{"formula": "MgZn3Se4", "sg": "P-43m", "case": "Sc on Zn's site, an ordered alloy", "xc": "HSE06", "distance from the Sc atom to its nearest neighbour, Se (charge +1) [Å]": 2.55, "displacement of the Sc atom from the lattice site (charge +1) [Å]": 0.01}
{"formula": "antimonselite (Sb₂Se₃)", "case": "Sc at the Sb position, on the 4c site with 5 Se neighbours at a mean 2.84 Å", "xc": "r2SCAN+rVV10", "distance from the Sc atom to its nearest neighbour, Se (charge +2) [Å]": 2.68, "displacement of the Sc atom from the lattice site (charge +2) [Å]": 0.79, "distance from the Sc atom to its nearest neighbour, Se (charge 0) [Å]": 2.55, "displacement of the Sc atom from the lattice site (charge 0) [Å]": 0.26}